DFT results

Compound	Space group	Theory	Result
Rb₂LiAlBr₆	P3̄m1	r²SCAN+rVV10 shifted to the HSE06 gap	n_∞ 1.79; electronic dielectric constant 3.21; refractive index at 589 nm 1.83; Δn(λ → ∞) 0.003; birefringence at 589 nm 0.004; Abbe number 36
LaSeS	P2₁/c	r²SCAN shifted to the HSE06 gap	n_∞ 3.21; electronic dielectric constant 10.3; refractive index at 589 nm 3.67; Δn(λ → ∞) 0.879; birefringence at 589 nm 1.132; E_onset (direct absorption, α = 1/μm) 1.77 eV